Within binary-encounter-Bethe (BEB) theory on Hartree-Fock orbitals with an ωB97M-V threshold, gaseous Hf(OMe)4(NMe3) (name: tetramethoxo(trimethylamine)hafnium) (remark: not checked against measurements) is found to have an electron-impact ionisation rate coefficient for Maxwellian electrons at kT = 2 eV of 6.5e-16 m³/s, an electron-impact ionisation rate coefficient for Maxwellian electrons at kT = 3 eV of 5.3e-15 m³/s, an electron-impact ionisation rate coefficient for Maxwellian electrons at kT = 5 eV of 3.6e-14 m³/s and an electron-impact ionisation rate coefficient for Maxwellian electrons at kT = 10 eV of 2e-13 m³/s.

gaseous PbH2 (name: lead dihydride) was studied in binary-encounter-Bethe (BEB) theory on G0W0 levels//ωB97X-D3(BJ) (remark: not checked against measurements; too low, as an outer core shell is left out), where its electron-impact ionisation rate coefficient for Maxwellian electrons at kT = 2 eV equals 5e-16 m³/s, its electron-impact ionisation rate coefficient for Maxwellian electrons at kT = 3 eV equals 3.2e-15 m³/s, its electron-impact ionisation rate coefficient for Maxwellian electrons at kT = 5 eV equals 1.6e-14 m³/s and its electron-impact ionisation rate coefficient for Maxwellian electrons at kT = 10 eV equals 6.1e-14 m³/s.

gaseous Cr(CO)5(PF3) (name: pentacarbonyl(trifluorophosphine)chromium) was studied in binary-encounter-Bethe (BEB) theory on Hartree-Fock orbitals with an ωB97M-V threshold (remark: not checked against measurements; its ionization threshold is unsure), where its electron-impact ionisation rate coefficient for Maxwellian electrons at kT = 2 eV equals 2.9e-16 m³/s, its electron-impact ionisation rate coefficient for Maxwellian electrons at kT = 3 eV equals 2.1e-15 m³/s, its electron-impact ionisation rate coefficient for Maxwellian electrons at kT = 5 eV equals 1.5e-14 m³/s and its electron-impact ionisation rate coefficient for Maxwellian electrons at kT = 10 eV equals 9.3e-14 m³/s.

gaseous TeMePh (name: methyl(phenyl)tellurium) was studied in binary-encounter-Bethe (BEB) theory on G0W0 levels//ωB97X-D3(BJ) (remark: not checked against measurements), where its electron-impact ionisation rate coefficient for Maxwellian electrons at kT = 2 eV equals 1.5e-15 m³/s, its electron-impact ionisation rate coefficient for Maxwellian electrons at kT = 3 eV equals 8.8e-15 m³/s, its electron-impact ionisation rate coefficient for Maxwellian electrons at kT = 5 eV equals 4.4e-14 m³/s and its electron-impact ionisation rate coefficient for Maxwellian electrons at kT = 10 eV equals 1.9e-13 m³/s.

gaseous Cu(acac)(NCMe) (name: (acetonitrile)(acetylacetonato)copper) was studied in binary-encounter-Bethe (BEB) theory on Hartree-Fock orbitals with an ωB97M-V threshold (remark: not checked against measurements; its ionization threshold is unsure), where its electron-impact ionisation rate coefficient for Maxwellian electrons at kT = 2 eV equals 8.6e-16 m³/s.

gaseous SiHF3 (name: trifluorosilane) was studied in binary-encounter-Bethe (BEB) theory on G0W0 levels//ωB97X-D3(BJ) (remark: not checked against measurements), where its electron-impact ionisation rate coefficient for Maxwellian electrons at kT = 2 eV equals 1.1e-17 m³/s, its electron-impact ionisation rate coefficient for Maxwellian electrons at kT = 3 eV equals 2.2e-16 m³/s, its electron-impact ionisation rate coefficient for Maxwellian electrons at kT = 5 eV equals 2.8e-15 m³/s and its electron-impact ionisation rate coefficient for Maxwellian electrons at kT = 10 eV equals 2.4e-14 m³/s.

gaseous Bi(NMe2)3 (name: tris(dimethylamido)bismuth) was studied in binary-encounter-Bethe (BEB) theory on Hartree-Fock orbitals with an ωB97M-V threshold (remark: not checked against measurements), where its electron-impact ionisation rate coefficient for Maxwellian electrons at kT = 2 eV equals 1.1e-15 m³/s, its electron-impact ionisation rate coefficient for Maxwellian electrons at kT = 3 eV equals 7.2e-15 m³/s and its electron-impact ionisation rate coefficient for Maxwellian electrons at kT = 5 eV equals 4e-14 m³/s.

gaseous WCl2(NH2) (name: amidodichlorotungsten) was studied in binary-encounter-Bethe (BEB) theory on G0W0 levels//ωB97X-D3(BJ) (remark: not checked against measurements), where its electron-impact ionisation rate coefficient for Maxwellian electrons at kT = 2 eV equals 6.6e-16 m³/s, its electron-impact ionisation rate coefficient for Maxwellian electrons at kT = 3 eV equals 4.6e-15 m³/s, its electron-impact ionisation rate coefficient for Maxwellian electrons at kT = 5 eV equals 2.6e-14 m³/s and its electron-impact ionisation rate coefficient for Maxwellian electrons at kT = 10 eV equals 1.2e-13 m³/s.

gaseous PMe2(OiPr) (name: isopropoxydimethylphosphine) was studied in binary-encounter-Bethe (BEB) theory on Hartree-Fock orbitals with an ωB97M-V threshold (remark: not checked against measurements), where its electron-impact ionisation rate coefficient for Maxwellian electrons at kT = 2 eV equals 5e-16 m³/s, its electron-impact ionisation rate coefficient for Maxwellian electrons at kT = 3 eV equals 3.6e-15 m³/s, its electron-impact ionisation rate coefficient for Maxwellian electrons at kT = 5 eV equals 2.3e-14 m³/s and its electron-impact ionisation rate coefficient for Maxwellian electrons at kT = 10 eV equals 1.2e-13 m³/s.

gaseous Zr(NEt2) (name: (diethylamido)zirconium) was studied in binary-encounter-Bethe (BEB) theory on G0W0 levels//ωB97X-D3(BJ) (remark: not checked against measurements; a ground state's spin is unsure), where its electron-impact ionisation rate coefficient for Maxwellian electrons at kT = 2 eV equals 4.6e-15 m³/s, its electron-impact ionisation rate coefficient for Maxwellian electrons at kT = 3 eV equals 1.8e-14 m³/s, its electron-impact ionisation rate coefficient for Maxwellian electrons at kT = 5 eV equals 6.2e-14 m³/s and its electron-impact ionisation rate coefficient for Maxwellian electrons at kT = 10 eV equals 2.1e-13 m³/s.

gaseous Ni(NH2) (name: amidonickel) was studied in binary-encounter-Bethe (BEB) theory on G0W0 levels//ωB97X-D3(BJ) (remark: not checked against measurements), where its electron-impact ionisation rate coefficient for Maxwellian electrons at kT = 2 eV equals 5.4e-16 m³/s, its electron-impact ionisation rate coefficient for Maxwellian electrons at kT = 3 eV equals 3.1e-15 m³/s, its electron-impact ionisation rate coefficient for Maxwellian electrons at kT = 5 eV equals 1.5e-14 m³/s and its electron-impact ionisation rate coefficient for Maxwellian electrons at kT = 10 eV equals 6e-14 m³/s.

Within binary-encounter-Bethe (BEB) theory on G0W0 levels//ωB97X-D3(BJ), gaseous PH2(NCO) (name: (isocyanato)phosphine) (remark: not checked against measurements) is found to have an electron-impact ionisation rate coefficient for Maxwellian electrons at kT = 2 eV of 1.8e-16 m³/s, an electron-impact ionisation rate coefficient for Maxwellian electrons at kT = 3 eV of 1.5e-15 m³/s, an electron-impact ionisation rate coefficient for Maxwellian electrons at kT = 5 eV of 1e-14 m³/s and an electron-impact ionisation rate coefficient for Maxwellian electrons at kT = 10 eV of 5.6e-14 m³/s.